Simulation summary

monoclinic ZrO2 [P21/c], Sb on Zr's site, charge 0, spin 1/2, about C1 symmetry, nucleus: Sb with 6 O at 2.01 to 2.30 Å, part of the defect and with the most spin by DFT-HSE06 (remark: this charge is never the stable one; the isotropic part lacks core polarization) => principal ¹²¹Sb hyperfine value (smallest in size) 16020 MHz, principal ¹²¹Sb hyperfine value (middle in size) 16028 MHz, principal ¹²¹Sb hyperfine value (largest in size) 16260 MHz